Simulation summary

Within LAK, gray selenium (under an applied pressure of 1 GPa) (remark: doubtful: it includes the strain energy of another functional's geometry) is found to have an enthalpy relative to the C2/m structure of -348.1 meV/atom. Within rigid-ion Morse (force field), cubic ordered Ba₀.₅Sr₀.₅TiO₃ [Fm3̄m, no. 225] (-1.6% [001] uniaxial strain) is found to have an energy relative to the unstrained cell of 1.572 meV/atom and a uniaxial stress, positive in tension of -2.564 GPa. Within PBE, cubic Mo₂Co intermetallic [Fm3̄m, no. 225] (remark: not the ground state) is found to have a volume of 15.7 Å³/atom. orthorhombic tantalum niobium oxide (TaNbO₅) [Pmc2₁, no. 26] (+0.75% [010] uniaxial strain) was studied in PBE (remark: doubtful), where its hole mass (harmonic mean over directions) equals 5.334 m_e.